DFT results

clean (111)A surface of InP with 2×2 reconstruction, neutral Zn atom on In's site, cell cross-section 1.80 nm² parallel to the surface | r²SCAN+rVV10 (remark: a carrier lies partly on the slab's underside) | mean length of the Zn atom's bonds to the host (in the top atomic layer) 2.33 Å | mean length of the Zn atom's bonds to the host (in the third atomic layer) 2.40 Å | mean length of the Zn atom's bonds to the host (in the fifth atomic layer) 2.39 Å